{"compound": "ferroelectric orthorhombic HfO2", "system": "Ir_Hf center", "method": "r2SCAN with HSE06 band edges", "remark": "spin-orbit coupling matters here, and is left out; less sure for a partly filled d or f shell; an unsure finite-size correction; the host's gap may be too narrow", "E(3−/5−) - E_VBM [eV]": 4.74, "E_CBM - E(3−/5−) [eV]": 1.34}
{"compound": "non-crystalline In-Ga oxide of metal composition In:Ga = 3:1", "system": "In atom (bonded to 6 O; 3.85 Å from the defect) at an O vacancy holding one H (charge -1; as H on metal; the missing O was bonded to 3 In and 1 Ga; nearest metals In at 1.9 Å, In at 2.0 Å, Ga at 2.1 Å, In at 2.7 Å and Ga at 3.7 Å)", "method": "HSE06 on r2SCAN geometries", "remark": "such values missed their lab check, which had only other elements; a learned potential made the glass; it may ionize in a larger cell; metals trap two of the electrons, and in HSE06 such forms are almost never as stable as charge +1; the sign means little, as η is near 1", "C_Q(¹¹⁵In) [MHz]": 119}